We ran rev-vdW-DF2 on adsorbed RuO4 on Ru(10-15) and found that its shortest Ru-Ru bond length at the adsorbate/surface interface is 2.58 Å, its closest O(ads)–Ru(surf) contact is 1.85 Å and its d_max(Ru-O) within the adsorbate is 2.09 Å.